First-principles data

Calculations on AuRuF₆ (R3̄) with MACE-MPA-0 (machine-learned potential) yield a wavenumber of the lowest-lying optical phonon at the Brillouin zone centre (negative if imaginary) of 64.00 cm⁻¹. Calculations on CrAg3Te4 (P-43m) (on the lattice of CrAg3Se4) with r2SCAN yield a density of states N(E) averaged over approximately EF ± 0.2 eV of 0.485 states/eV per atom, a near-EF spin polarization of 8.34 % and a highest spin moment of any atom of 2.690 μB.